Calculated properties

* m-HfO2, (Ta_Hf–In_Hf) defect complex, charge -1, spin 1/2, about C1 symmetry, nucleus: Hf with 7 O at 2.04 to 2.24 Å, 3.41 Å from the atom with the most spin: r2SCAN on HSE06 geometries (remark: hardly checked against measurements for such a metal; the isotropic part lacks core polarization) ¹⁷⁷Hf isotropic hyperfine parameter a_iso 23.0 MHz, dipolar ¹⁷⁷Hf hyperfine coupling constant T (A∥ = a_iso + 2T) -0.41 MHz